DFT results

AgIn2LaBi2 (P-3m1)
functional: MACE-MPA-0 (machine-learned potential)
minimum optical phonon frequency ω_min at the Γ point (imaginary modes negative): 35.77 1/cm

InAlO3 (R3c), -1% biaxial strain in the (10-10) plane
functional: DFT-PBEsol
minimum optical phonon frequency ω_min at the Γ point (imaginary modes negative): 143.8 1/cm
mean electronic dielectric constant ε∞: 4.258
isotropically averaged refractive index n(λ → ∞): 2.063